Simulation summary

crystal & case & theory & remark & result \\
\hline
Si(100)-(2×1) with each dimer carrying NH$_2$ on one atom and H on the other, NH$_2$ always on the same side of the row & reaction N-H* + SiH2Cl2 → N-SiH2Cl* + HCl (first ligand exchange), 1.18 nm² surface cell & ωB97M-V//r2SCAN+rVV10 with a CCSD(T) cluster correction & not checked against measurements & adsorption energy before reaction (negative if bound) -0.34 eV; reaction energy (from the separated reactants to the separated products) 0.01 eV; reaction energy (from the separated reactants to the adsorbed products, before desorption) -0.20 eV; desorption energy of the gaseous product 0.21 eV \\
α-cristobalite SiO2(101) with 4.9 single silanols per nm² & reaction O-SiMe3* + HfCl4 → O-HfCl3* + SiMe3Cl (inhibitor's displacement; following O-H* + SiMe3(NMe2) → O-SiMe3* + HNMe2; the grafted Si is bonded to one O of the surface), 1.63 nm² cell & ωB97M-V//r2SCAN+rVV10 & not checked against measurements & adsorption energy before reaction (negative if bound) -1.17 eV; reaction energy (from the separated reactants to the separated products) -0.32 eV; reaction energy (from the separated reactants to the separated products, at the best site found) -0.39 eV; reaction energy (from the separated reactants to the adsorbed products, before desorption) -0.78 eV; desorption energy of the gaseous product 0.46 eV \\
hydrogen-passivated (2×1) reconstruction of the germanium (001) surface, outside the reaction site & reaction AsH3(g) → AsH2* + H* (dissociative adsorption) at the two atoms of one dimer (bare Ge and bare Ge), 2.56 nm² surface cell & HSE06-D3(BJ)//r2SCAN+rVV10 with a ωB97M-V cluster correction & not checked against measurements & adsorption energy before reaction (negative if bound) -0.83 eV; reaction energy (from the separated reactants to the product) -2.01 eV \\
clean silicon (001) surface with a 2×1 reconstruction & reaction SiH4(g) → SiH3* + H* (dissociative adsorption) at the two atoms of one dimer (bare Ge and bare Ge), 2.36 nm² surface cell & r2SCAN+rVV10 & not checked against measurements & adsorption energy before reaction (negative if bound) -0.41 eV; reaction energy (from the separated reactants to the product) -1.64 eV \\
fluorinated monoclinic HfO2(-111), with 18.3 F per nm² & ligand transfer F* + SiCl4 → Cl* + SiFCl3, which hands Cl to a top Hf atom (originally bonded to 5 F and 3 O; already with 1 Cl in place of as many F), 1.31 nm² cell & rev-vdW-DF2//r2SCAN+rVV10 & not checked against measurements; the starting surface has a lower form; the surface is metastable, as it has a lower form & adsorption energy before reaction (negative if bound) -0.35 eV; reaction energy (from the separated reactants to the separated products) 1.17 eV; reaction energy (from the separated reactants to the adsorbed products, before desorption) 0.52 eV; desorption energy of the gaseous product 0.65 eV \\
amorphous InGaZnO4 with 6.9 OH per nm² & etch step *In + *OH + HBr(g) → *In-Br + H2O(g) (HBr turning OH into H2O, with its Br going to In), 1.16 nm² cell & rev-vdW-DF2//r2SCAN+rVV10 & not checked against measurements; one patch of a glass that a learned potential made; the surface is metastable, as it has a lower form & adsorption energy before reaction (negative if bound) -0.42 eV; reaction energy (from the separated reactants to the separated products) -1.16 eV; reaction energy (from the separated reactants to the adsorbed products, before desorption) -1.52 eV; desorption energy of the gaseous product 0.36 eV \\
stepped (0001) surface of 4H-SiC (bilayer step height), all other surface sites capped by H & reaction C2H4(g) → C2H4* (addition to dangling bonds; one C atom bonds to each site) at two neighbouring atoms of a step's edge (bare C and bare C), 2.62 nm² surface cell & HSE06-D3(BJ)//r2SCAN+rVV10 & not checked against measurements & adsorption energy before reaction (negative if bound) -0.31 eV; reaction energy (from the separated reactants to the product) -3.48 eV \\
hydrogen-passivated (2×1) reconstruction of the germanium (001) surface, outside the reaction site & reaction SiH4(g) → SiH3* + H* (dissociative adsorption; SiH3 goes to the Ge atom and H to the Sn atom) at the two atoms of one dimer (bare Ge and bare Sn), 2.56 nm² surface cell & HSE06-D3(BJ)//r2SCAN+rVV10 & not checked against measurements & adsorption energy before reaction (negative if bound) -0.40 eV; reaction energy (from the separated reactants to the product) -1.44 eV \\
H-capped InP(001)-2×2 & reaction Al(CH3)3(g) + H* → Al(CH3)2* + CH4(g) (exchange with a surface group; the molecule's C atom bonds to the surface group's H atom, and the rest of the molecule stays on the surface) at a surface P atom, 1 H/dimer, cell area 1.39 nm² & ωB97M-V//r2SCAN+rVV10 & not checked against measurements & adsorption energy before reaction (negative if bound) -1.13 eV; reaction energy (from the separated reactants to the separated products) -0.90 eV; reaction energy (from the separated reactants to the adsorbed products, before desorption) -1.15 eV; desorption energy of the gaseous product 0.24 eV \\
amorphous HfF$_4$ (a-HfF$_4$) & ligand transfer F* + SiHCl(CH3)2 → Cl* + SiHF(CH3)2, which hands Cl to a top Hf atom (originally bonded to 6 F), 1.39 nm² surface cell & rev-vdW-DF2//r2SCAN+rVV10 & not checked against measurements; one site of one small amorphous model & adsorption energy before reaction (negative if bound) -0.69 eV; reaction energy (from the separated reactants to the separated products) -0.15 eV; reaction energy (from the separated reactants to the adsorbed products, before desorption) -0.78 eV; desorption energy of the gaseous product 0.64 eV \\
GaN(0001) surface with spectator H adatoms away from the reaction site & reaction NH3(g) + Cl* → NH2* + HCl(g) (exchange with a surface group; the molecule's H atom bonds to the surface group's Cl atom, and the rest of the molecule stays on the surface) at a surface Ga atom, 75% H coverage of the top-layer atoms, H bonded to a neighbouring Ga, lateral cell area 1.05 nm² & HSE06-D3(BJ)//r2SCAN+rVV10 & not checked against measurements & adsorption energy before reaction (negative if bound) -2.17 eV; reaction energy (from the separated reactants to the separated products) 0.77 eV \\
F-terminated wurtzite ZnO(10$\bar{1}$0) with 11.9 F/nm² & ligand transfer F* + SiCl3(CH3) → Cl* + SiFCl2(CH3), which hands Cl to a top Zn atom (originally bonded to 4 F and 1 O), 1.34 nm² surface cell & RPBE//r2SCAN+rVV10 & not checked against measurements; the surface is metastable, as it has a lower form & adsorption energy before reaction (negative if bound) 0.41 eV; reaction energy (from the separated reactants to the separated products) -0.87 eV; reaction energy (from the separated reactants to the adsorbed products, before desorption) 0.42 eV; desorption energy of the gaseous product -1.28 eV \\
clean Si$_{0.75}$Ge$_{0.25}$(001)-(2×1) & reaction PH3(g) → PH2* + H* (dissociative adsorption) at the two atoms of one dimer (bare Si and bare Si), 2.41 nm² surface cell & r2SCAN+rVV10 & not checked against measurements; one random arrangement of the alloy & adsorption energy before reaction (negative if bound) -1.41 eV; reaction energy (from the separated reactants to the product) -2.33 eV \\
a-Si$_3$N$_4$ surface model with 4.3 NH$_2$ sites and 4.3 NH sites per nm² & etch step (*N)2(*NH)SiF + HF(g) → (*N)2SiF2 + *NH2 (HF breaking the Si-N back bond (to *NH)), at the silicon atom that originally has one 1.61 Å Si-F bond and 1.70, 1.78 and 1.82 Å Si-N bonds, losing the 1.70 Å bond, 1.16 nm² per cell & HSE06-D3(BJ)//r2SCAN+rVV10 & not checked against measurements; one patch of a glass that a learned potential made; one site of one small amorphous model; the surface is metastable, as it has a lower form & adsorption energy before reaction (negative if bound) -0.55 eV \\